Simulation summary

Crystal, Case, Method, Remark, Total aluminum spin population [electrons], Total oxygen spin population [electrons]
corundum (aluminum oxide), "O–O defect pair (O_i–O_i), q = -1, S = 1/2, approximately C1 symmetry", HSE06 hybrid DFT, this charge is never the stable one, -0.02, 1.02